DFT results

At the HSE06+D3(BJ) level, C12H8AgN5O3 (C2) shows a me* of 2.38 m0.
At the AM05 level, rhombohedral CaInI3 (R3m) shows a me* of 0.73 m0.
At the GLLB-SC level, cotunnite-type CdF2 shows a me* of 0.43 m0. When CdF2 (Fm-3m) is measured, the electron mass is 0.4 m_e.
At the TPSS level, monoclinic SrAg2GeS3Se (P21) shows a me* of 0.23 m0.
At the r²SCAN level, tetragonal CaTiPb2O6 (P4mm) ((001) in-plane biaxial strain of -0.75%) shows a me* of 0.40 m0.
At the GGA-PBEsol level, K4NaLiB2P4 (Cm) (at 1 GPa) shows a me* of 0.91 m0.
According to WC, PbMn2F6 (P-31m) has a me* of 0.64 m0.
At the GGA-PBEsol level, SrHfSe3 (I4/mcm) shows a me* of 0.29 m0.
At the r²SCAN level, tetragonal perovskite KNbO3 ((110) in-plane biaxial strain of -1%) (remark: doubtful) shows a me* of 0.43 m0.
At the r²SCAN level, KLaZrSnO6 (I-4) shows a me* of 0.86 m0.
According to r²SCAN, Na4LiI5 (R-3m) (-2% biaxial strain in the (11-20) plane) has a me* of 0.29 m0.
At the r2SCAN+rVV10 level, monoclinic Sn2H2Cl4 (P21/c) (external pressure of 2 GPa) shows a me* of 1.24 m0.
According to SCAN, Hf2GeSiO8 (I-4) (+1.5% biaxial strain in the (001) plane) has a me* of 1.43 m0.
According to mBJ, rhombohedral Ag3AsSe3 (R3c) ((0001) in-plane biaxial strain of -1.5%) has a me* of 0.44 m0.
According to BEEF-vdW, monoclinic Ga4Sb3PS4 (Cm) has a me* of 0.40 m0.
At the GGA-PBEsol level, CaMgZr2O6 (Pmn21) shows a me* of 1.15 m0.